Simulation summary

When FeNiAu2 in P4mm is calculated with r²SCAN, the L* is 83, the redness (a*) is -3, the b* value is 4 and the colour coordinate C* (CIELAB) is 5.
When Ta5Mo4Pd in P4/mmm is calculated with r²SCAN, the L* is 80, the redness (a*) is 2, the b* value is 5 and the colour coordinate C* (CIELAB) is 5.
When YCdZn in P-62m is calculated with r²SCAN, the L* is 81, the redness (a*) is -5, the b* value is 5 and the colour coordinate C* (CIELAB) is 7.
When LaPtCu in P-6m2 is calculated with r²SCAN, the L* is 76, the redness (a*) is -3, the b* value is -1 and the colour coordinate C* (CIELAB) is 3.
We ran r²SCAN on DyPdTl in P-62m and found that its L* is 77, its redness (a*) is -3, its b* value is 6 and its colour coordinate C* (CIELAB) is 7.
We ran r²SCAN on Sr2Pt6AlB in R-3m and found that its L* is 79, its redness (a*) is 2, its b* value is 3 and its colour coordinate C* (CIELAB) is 4.
When Mg3ZrPd4 in P4/mmm is calculated with r²SCAN, the L* is 81, the redness (a*) is 2, the b* value is 6 and the colour coordinate C* (CIELAB) is 7.
We ran r²SCAN on La6Ge3N2 in I4/mmm and found that its L* is 69, its redness (a*) is 2, its b* value is -1 and its colour coordinate C* (CIELAB) is 2.